We ran harmonic transition-state theory on RPBE//rev-vdW-DF2 on H<sub>2</sub>O<sub>2</sub>* decomposition to OOH* + H* over Mo(110) in the presence of coadsorbed ethylcyclopentadienyl (EtCp) at 2.3 nm⁻² (slab area 1.75 × 10⁻¹⁴ cm² per cell) (remark: any barrier to entering the layer is left out; only an estimate, as no saddle converged; may be too fast, as any rise to the separated fragments isn't counted) and found that its log10 of the probability of reaction per impinging gas molecule at 300 °C, provided the layer does not block it is -4.8.
When the reaction Ru(chd)(CO)3* → Ru(CO)3* + chd* on Ru(10-15) precovered with 11.8 H per nm² (1.69 nm² cell, chd: 1,3-cyclohexadiene) is calculated with harmonic transition-state theory on r2SCAN+rVV10//rev-vdW-DF2 (remark: the same calculation in rev-vdW-DF2 missed its lab check on clean surfaces' barriers; DFT didn't follow the whole path; may be too fast, as any rise to the separated fragments isn't counted), the log10 of the probability of reaction per impinging gas molecule at 300 °C, provided the layer does not block it is 0.0.
When the reaction Ir(MeCp)(chd)* → Ir(cyclo[C(CH2)CHCHCHCH])(chd)* + H* on Ir(111) precovered with 5.6 CO per nm² (1.61 nm² cell, chd: 1,3-cyclohexadiene) is calculated with harmonic transition-state theory on rev-vdW-DF2 (remark: this method missed its lab check on clean surfaces' barriers; any barrier to entering the layer is left out; may be too fast, as any rise to the separated fragments isn't counted), the log10 of the probability of reaction per impinging gas molecule at 300 °C, provided the layer does not block it is -1.8.